- K2AsP2 (space group Fmmm): r²SCAN+rVV10 net magnetic moment μ 0.0 μ_B/atom
- CuHf2Te6 (space group Pm): r²SCAN+rVV10 net magnetic moment μ 0.0 μ_B/atom
- CdBrF (space group P4/nmm): r²SCAN+rVV10 net magnetic moment μ 0.0 μ_B/atom
- AlHSiSr (space group P3m1): r²SCAN+rVV10 net magnetic moment μ 0.0 μ_B/atom
- InLiMg (space group I4mm): DFT-r2SCAN net magnetic moment μ 0.0 μ_B/atom
- bismuth tellurium chloride (BiTeCl) (space group P63mc): r²SCAN+D4 net magnetic moment μ 0.0 μ_B/atom
- LiTi3N4 (space group Cmmm): DFT-r2SCAN net magnetic moment μ 0.0 μ_B/atom
- MgMo2N3 (space group R-3m): DFT-r2SCAN net magnetic moment μ 0.0 μ_B/atom
- CaCu2H4 (space group P4/mmm): DFT-r2SCAN net magnetic moment μ 0.0 μ_B/atom
- SbTeY (space group P4/nmm): r²SCAN+rVV10 net magnetic moment μ 0.0 μ_B/atom
- H3Li5 (space group P-3m1): rev-vdW-DF2 net magnetic moment μ 0.0 μ_B/atom
- BiF5 (space group I4/m): rev-vdW-DF2 net magnetic moment μ 0.0 μ_B/atom
- Ca2H4Pd (space group I4/mmm): DFT-r2SCAN net magnetic moment μ 0.0 μ_B/atom
- B4P3TiV4 (space group P-6m2): r²SCAN+rVV10 net magnetic moment μ 0.0 μ_B/atom
- Cu2SSe3SnZn (space group P1): DFT-HSE06 net magnetic moment μ 0.0 μ_B/atom
- Br2ClIPb2 (space group Pmc21): r²SCAN+rVV10 net magnetic moment μ 0.0 μ_B/atom